Crystal, Symmetry, Case, Functional, Remark, Result
rock-salt sodium fluoride, Fm-3m, "cobalt replacing sodium, site fraction 1/16", revTPSS, -, net spin moment of the cell 2.006 μB; largest spin moment on one atom 1.903 μB
Cd3ZnS4, P3m1, "P substituting for S (site 1 of 4), under -2.4% of biaxial strain in the (0001) plane (on the ordered crystal's own axes), 6.25% P", DFT (LDA), "doubtful: the moment doesn't fit the electron count, so bands are partly filled on this k-mesh", net spin moment of the cell 0.558 μB; largest spin moment on one atom 0.123 μB
nickel phosphorus trisulfide, C2/m, "neutral S-on-Ni antisite (S(Ni)), 30-atom cell", r2SCAN+rVV10, -, net spin moment of the cell 2 μB; largest spin moment on one atom 1.417 μB
K2TaNbO6, P4/mmm, "neutral H interstitial, 30-atom cell", DFT-PBEsol, "doubtful: the moment doesn't fit the electron count, so bands are partly filled on this k-mesh", net spin moment of the cell 0.541 μB; largest spin moment on one atom 0.316 μB
IGZO, R3m, "Pb substituting for Ga (Pb(Ga)), 1 in 4", DFT (LDA), doubtful, net spin moment of the cell 0.000 μB; largest spin moment on one atom 0.000 μB
CoSO4, Cmcm, "N substituting for O (1-fold site), 1 in 24", DFT (r2SCAN), -, net spin moment of the cell 19 μB; largest spin moment on one atom 2.675 μB
InGa2AlO6, Cm, "neutral missing Ga atom (V(Ga)) (6-fold site), 30-atom cell", r2SCAN+D4, -, net spin moment of the cell 3 μB; largest spin moment on one atom 0.654 μB
Mg2ZnO3, P-3m1, "Cl substituting for O (next to 3 Mg and 3 Zn), 1 in 12", DFT (r2SCAN), doubtful, net spin moment of the cell 0.124 μB; largest spin moment on one atom 0.018 μB
cubic spinel zinc gallate, -, "neutral missing Ga atom (V(Ga)), 28-atom cell", DFT (LDA), -, net spin moment of the cell 3 μB; largest spin moment on one atom 0.271 μB
CdZrO3, R3c, "Nb substituting for Zr, 1 in 6", DFT-PBE, doubtful, net spin moment of the cell 0.344 μB; largest spin moment on one atom 0.189 μB
La2NiZnO6, R-3, "neutral La-on-Ni antisite (La(Ni)), 40-atom cell", DFT-PBEsol, -, net spin moment of the cell 0.998 μB; largest spin moment on one atom 0.073 μB
Ge3Si3N8, C2, "neutral missing Si atom (V(Si)) (site 2 of 2), 28-atom cell", DFT-PBEsol, -, net spin moment of the cell 4 μB; largest spin moment on one atom 0.432 μB
wurtzite aluminum arsenide, P63mc, "neutral missing Al atom (V(Al)), 72-atom cell", DFT (r2SCAN), "doubtful: the moment doesn't fit the electron count, so bands are partly filled on this k-mesh", net spin moment of the cell 1.5 μB; largest spin moment on one atom 0.290 μB
GeSi2O6, C2, "Al substituting for Si (Al(Si)), 25% Al", rev-vdW-DF2, -, net spin moment of the cell 1 μB; largest spin moment on one atom 0.214 μB
yttrium orthoaluminate, Imma, "neutral missing Y atom (V(Y)), 40-atom cell", DFT (r2SCAN), -, net spin moment of the cell 3 μB; largest spin moment on one atom 0.633 μB
layered hexagonal aluminum nitride, -, "neutral H in an interstitial position (H(i)), 48-atom cell", BLYP+D3, -, net spin moment of the cell 1 μB; largest spin moment on one atom 0.410 μB
TaVO5, Pnma, "neutral missing O atom (Va(O)) (site 1 of 4), 28-atom cell", DFT (r2SCAN), -, net spin moment of the cell 2.001 μB; largest spin moment on one atom 1.454 μB
cubic indium nitride, -, "Fe substituting for In (Fe(In)), 1 in 16", DFT-PBEsol, -, net spin moment of the cell 4.926 μB; largest spin moment on one atom 3.620 μB
LaAlO3, Cmcm, "Ge substituting for Al (site 2 of 2), 1 in 6", DFT (r2SCAN), -, net spin moment of the cell 0.999 μB; largest spin moment on one atom 0.275 μB
defect chalcopyrite cadmium gallium telluride, I-4, "Cu substituting for Cd (Cu(Cd)), 1 in 5", DFT-PBE, doubtful, net spin moment of the cell 0.329 μB; largest spin moment on one atom 0.052 μB
Mg2CdO3, C2/m, "P substituting for O (next to 2 Cd and 4 Mg), 5.56% P", DFT-PBEsol, -, net spin moment of the cell 1 μB; largest spin moment on one atom 0.236 μB
zinc-blende GaSb, F-43m, "Cd substituting for Ga, 12.5% Cd", DFT-PBEsol, doubtful, net spin moment of the cell 0.394 μB; largest spin moment on one atom 0.032 μB
InAl3O6, R3, "neutral missing In atom (V(In)), 40-atom cell", DFT-PBEsol, -, net spin moment of the cell 2.999 μB; largest spin moment on one atom 0.406 μB
Al4PAs2Sb, Pm, "neutral missing As atom (V(As)) (site 2 of 2), 32-atom cell", PBEsol+D3, doubtful, net spin moment of the cell 0.489 μB; largest spin moment on one atom 0.101 μB
NaSb3F10, P63, "Pb substituting for Sb (Pb(Sb)), 1 in 6", DFT-PBEsol, -, net spin moment of the cell 0.999 μB; largest spin moment on one atom 0.279 μB
HfZr2TiO8, Cmm2, "neutral missing O atom (V(O)) (site 4 of 4), 24-atom cell", DFT-PBEsol, "doubtful: the moment doesn't fit the electron count, so bands are partly filled on this k-mesh", net spin moment of the cell 0.500 μB; largest spin moment on one atom 0.148 μB
ScAl3O6, R3, "neutral missing Al atom (V(Al)) (site 2 of 3), 40-atom cell", DFT-PBE, -, net spin moment of the cell 3 μB; largest spin moment on one atom 0.301 μB
Ga2AlP3, P3m1, "Pb substituting for Ga (Pb(Ga)) (site 3 of 4), 1 in 12", DFT (r2SCAN), doubtful, net spin moment of the cell 0.250 μB; largest spin moment on one atom 0.027 μB
Al3AsSb2, P3m1, "Si substituting for Sb (Si(Sb)) (site 4 of 4), 6.25% Si", hybrid DFT (HSE06), doubtful, net spin moment of the cell 0.000 μB; largest spin moment on one atom 0.000 μB
ZrSiC2, P3m1, "vanadium substituting for Si (site 2 of 2), 1 in 8", DFT-PBEsol, -, net spin moment of the cell 1 μB; largest spin moment on one atom 0.077 μB
AlB2-type manganese diboride, P6/mmm, "Cl substituting for B (Cl(B)), 1 in 16", DFT (LDA), doubtful: the result may have an error that comes from the set-up or the analysis, net spin moment of the cell 0.414 μB
molybdenite (molybdenum disulfide), P63/mmc, "neutral missing Mo atom (V(Mo)), 24-atom cell", DFT (LDA), "doubtful: the moment doesn't fit the electron count, so bands are partly filled on this k-mesh", net spin moment of the cell 1.515 μB; largest spin moment on one atom 0.185 μB